Simulation summary

Q: What does hybrid DFT (HSE06) give for Sc substituting for Mo (site 2 of 4) in Mo4SSeTe6 (space group P1) (1 in 16) (remark: doubtful: it includes the strain energy of another functional's geometry)?
A: The substitutional energy is -1.44 eV.

Q: What does DFT (r2SCAN) give for Ga substituting for Cd (next to 4 Te) in Cd4STe3 (space group Pmm2) (1 in 16) (remark: doubtful)?
A: The substitutional energy is 1.09 eV.

Q: What does BLYP give for Cd at the Cu position in tetragonal CuCo<sub>2</sub>Hf<sub>3</sub> (space group P4/mmm) (1 in 4) (remark: doubtful: it includes the strain energy of another functional's geometry)?
A: The substitutional energy is 0.67 eV.

Task: estimate the GAM result for Si at the P position in trigonal HgSbP (space group P3m1) (1 in 24) (remark: doubtful: it includes the strain energy of another functional's geometry).
Answer: substitutional energy 0.23 eV

Q: What does DFT (r2SCAN) give for Br at the Se position in tetragonal Nb<sub>5</sub>Se<sub>4</sub> (space group I4/m) (1 in 12)?
A: The substitutional energy is 1.56 eV.

Task: estimate the DFT (PBEsol) result for Ti at the Ni position in tetragonal Al<sub>2</sub>NiO<sub>4</sub> (space group I4<sub>1</sub>/amd) (1 in 4).
Answer: substitutional energy -4.44 eV

Q: What does DFT (PBEsol) give for In at the Zr position (6-fold site) in orthorhombic Zr<sub>3</sub>Ge<sub>2</sub>SiN<sub>8</sub> (space group Imm2) (1 in 6)?
A: The substitutional energy is 5.27 eV.

Task: estimate the DFT (r2SCAN) result for Sb at the Sn position in cubic SnNb<sub>3</sub> (1 in 8).
Answer: substitutional energy -0.54 eV

Task: estimate the vdW-DF2 result for Cd at the In position (site 2 of 3) in tetragonal In<sub>4</sub>CuAg<sub>3</sub>Te<sub>8</sub> (space group P-4) (1 in 8) (remark: doubtful: it includes the strain energy of another functional's geometry).
Answer: substitutional energy 0.22 eV

Q: What does DFT (PBEsol) give for Li substituting for Zn (site 3 of 3) in Sc4AuZn3 (space group P4/mmm) (1 in 12)?
A: The substitutional energy is 0.94 eV.

Task: estimate the r2SCAN-L result for Hf at the Ca position in monoclinic Ca<sub>2</sub>Sr<sub>5</sub> (space group C2/m) (1 in 8) (remark: doubtful: it includes the strain energy of another functional's geometry).
Answer: substitutional energy 2.72 eV

Q: What does AM05 give for S at the P position in monoclinic CdGePAs (space group Cc) (1 in 8) (remark: doubtful: it includes the strain energy of another functional's geometry)?
A: The substitutional energy is 0.18 eV.

Q: What does DFT (PBEsol) give for Cl substituting for Se in Cu2CdSiS2Se2 (space group Fmm2) (1 in 8)?
A: The substitutional energy is 1.05 eV.

Task: estimate the DFT (r2SCAN) result for S at the As position in orthorhombic In<sub>4</sub>PAsSb<sub>2</sub> (space group Amm2) (1 in 4).
Answer: substitutional energy -0.01 eV

Q: What does MACE-MPA-0 (machine-learned potential) give for substitutional Ti in diamond cubic Sn (1 in 32)?
A: The substitutional energy is 1.61 eV.

Task: estimate the PET-OMat-S (machine-learned potential) result for Cu substituting for Ti in gamma-TiAl (space group P4/mmm) (1 in 16).
Answer: substitutional energy 0.69 eV

Task: estimate the DFT (PBEsol) result for Mg at the In position (site 3 of 4) in tetragonal In<sub>3</sub>AsSb<sub>2</sub> (space group P-4m2) (1 in 12).
Answer: substitutional energy -0.03 eV

Q: What does r2SCAN+rVV10 give for Li at the C position in cubic SiC<sub>2</sub>N<sub>4</sub> (space group Pn-3m) (1 in 16)?
A: The substitutional energy is 4.49 eV.

Q: What does optB86b-vdW give for Be at the Cd position in rhombohedral CdCN<sub>2</sub> (space group R-3m) (1 in 13) (remark: doubtful: it includes the strain energy of another functional's geometry)?
A: The substitutional energy is -1.25 eV.

Q: What does r2SCAN+rVV10 give for Pb at the Li position (site 1 of 2) in wurtz-kesterite SnZnLi<sub>2</sub>Se<sub>4</sub> (1 in 8) (remark: doubtful: it includes the strain energy of another functional's geometry)?
A: The substitutional energy is 2.77 eV.

Task: estimate the hybrid DFT (HSE06) result for F at the O position in rhombohedral BiBa<sub>3</sub>NaO<sub>6</sub> (space group R-3c) (1 in 24).
Answer: substitutional energy -1.48 eV

Q: What does hybrid DFT (HSE06) give for Sn at the Mg position (14-fold site) in rhombohedral CuAuRh<sub>2</sub>Mg<sub>4</sub> (space group R-3m) (1 in 16) (remark: doubtful: it includes the strain energy of another functional's geometry)?
A: The substitutional energy is -0.22 eV.

Q: What does PET-MAD-S 1.6 (machine-learned potential) give for Pb at the In position in hexagonal InRuMg<sub>2</sub> (space group P6<sub>3</sub>/mmc) (1 in 8)?
A: The substitutional energy is 0.38 eV.

Q: What does hybrid DFT (HSE06) give for Ni at the Pt position in cubic Zn<sub>7</sub>Pt (space group Fm-3m) (1 in 4)?
A: The substitutional energy is 1.07 eV.

Task: estimate the hybrid DFT (HSE06) result for Pb at the Sn position (next to 1 Ge, 2 Si and 1 Sn) in triclinic Sn<sub>2</sub>GeSi<sub>2</sub> (space group P-1) (1 in 12) (remark: doubtful: it includes the strain energy of another functional's geometry).
Answer: substitutional energy 0.55 eV

Q: What does hybrid DFT (HSE06) give for Cd at the Sr position in orthorhombic Cu<sub>2</sub>SrO<sub>3</sub> (space group Cmmm) (1 in 6) (remark: doubtful: it includes the strain energy of another functional's geometry)?
A: The substitutional energy is 4.50 eV.

Q: What does rVV10 give for Sn at the Pd position in trigonal Pd<sub>2</sub>HfTe<sub>6</sub> (space group P-3m1) (1 in 8)?
A: The substitutional energy is 0.51 eV.

Task: estimate the DFT (PBEsol) result for Si at the Ge position in hexagonal CoCrGe (space group P6<sub>3</sub>/mmc) (1 in 12).
Answer: substitutional energy -0.68 eV

Q: What does MACE-MPA-0 (machine-learned potential) give for Cd at the Ca position (18-fold site) in triclinic Zn<sub>7</sub>Pt<sub>4</sub>Ca<sub>3</sub> (space group P-1) (1 in 6)?
A: The substitutional energy is 1.64 eV.

Q: What does N12 give for Zn substituting for In in Mg3HfIn4 (space group C2/m) (1 in 16) (remark: doubtful: it includes the strain energy of another functional's geometry)?
A: The substitutional energy is 0.05 eV.

Q: What does BEEF-vdW give for Ca at the Cu position in orthorhombic ZnCu<sub>2</sub>SiS<sub>4</sub> (space group Pmn2<sub>1</sub>) (1 in 8) (remark: doubtful: it includes the strain energy of another functional's geometry)?
A: The substitutional energy is -1.00 eV.

Task: estimate the MACE-MPA-0 (machine-learned potential) result for Hf at the Zr position in cubic InNiRuZr (space group F-43m) (1 in 8).
Answer: substitutional energy -0.16 eV